First-principles data

compound, space group, case, functional, remark, result
Nb2CoSi2 (010) surface, C2/m, 3.7 Å thick, HSE12s, -, D(E) averaged from about 0.2 eV below to about 0.2 eV above E_F 0.506 states/eV per atom
BaRh2GaAs, I4mm, -, HISS, -, D(E) averaged from about 0.2 eV below to about 0.2 eV above E_F 0.187 states/eV per atom
RuCo2PtAl4, -, "(11-20)-oriented film, approx. thickness: 8 Å, orientation: {110} (parent cubic basis)", GAM, doubtful, D(E) averaged from about 0.2 eV below to about 0.2 eV above E_F 0.598 states/eV per atom
Na2IrO4 (001) surface, C2/m, 15.7 Å thick, GGA-PBEsol, -, D(E) averaged from about 0.2 eV below to about 0.2 eV above E_F 0.672 states/eV per atom; spin polarization near the Fermi level 46.30 %; maximum spin magnetic moment on a single atom 0.469 μB
Pd4Ni5 (110) surface, I4/mmm, 11.0 Å thick, GGA-PBEsol, -, D(E) averaged from about 0.2 eV below to about 0.2 eV above E_F 1.540 states/eV per atom; spin polarization near the Fermi level -76.83 %; maximum spin magnetic moment on a single atom 0.861 μB
Ti5Si, Cmmm, -, vdW-DF-cx, -, D(E) averaged from about 0.2 eV below to about 0.2 eV above E_F 1.181 states/eV per atom
WPt3Ni, -, "(010)-oriented film, approximately 14 Å thick, indexed in the ordered unit cell, with Au on the outermost Pt sites", TASK, -, D(E) averaged from about 0.2 eV below to about 0.2 eV above E_F 0.732 states/eV per atom
TaMoS4, Pmma, "2D slab, 1 monolayer", vdW-DF3-opt2, -, D(E) averaged from about 0.2 eV below to about 0.2 eV above E_F 0.464 states/eV per atom